Simulation summary

Q: What does DFT (r2SCAN) give for Ti2TaAl3 (space group Cmmm, No. 65)?
A: The power reflection coefficient at 589 nm is 50.63 %, the refractive index at 589 nm is 2.893, the absorption index k at 589 nm is 2.878, the refractive index at 193 nm is 2.194 and the absorption index k at 193 nm is 2.455.

When H4Pb2CuO4Cl2 (P4mm) is measured, the refractive index is 1.98 (diaboleite, single crystal).
Q: What does DFT (r2SCAN) give for H4Pb2CuO4Cl2 (space group P4mm)?
A: The power reflection coefficient at 589 nm is 12.07 %, the refractive index at 589 nm is 2.065, the absorption index k at 589 nm is 0.002, the refractive index at 193 nm is 2.206 and the absorption index k at 193 nm is 1.263.

Task: estimate the DFT (r2SCAN) result for NiV2Si2 (space group P4/mbm).
Answer: power reflection coefficient at 589 nm 53.05 %, refractive index at 589 nm 3.196, refractive index at 193 nm 2.341 and absorption index k at 193 nm 1.802

Task: estimate the DFT (PBEsol) result for Cd4ZnO5 (space group R3m, No. 160) (at 4 gigapascals).
Answer: power reflection coefficient at 589 nm 15.24 %, refractive index at 589 nm 2.052, absorption index k at 589 nm 0.607, refractive index at 193 nm 1.912 and absorption index k at 193 nm 0.669